{"compound": "model SiOCH: methylated a-SiO2, 2.8 Si-CH3 nm⁻², 1.4 OH nm⁻²", "system": "1-octanethiol adsorbed, slab cell with a surface area of 2.90 nm²", "method": "r2SCAN+rVV10", "remark": "one patch of a glass that a learned potential made; the slab may have a lower form", "change in the cell's dipole moment on adsorption (positive if its positive end points outward) [e Å]": -0.07, "zero-point correction to the adsorption energy [eV]": 0.04, "harmonic entropy of adsorption (250 °C, 1 bar) [J/(mol K)]": -204}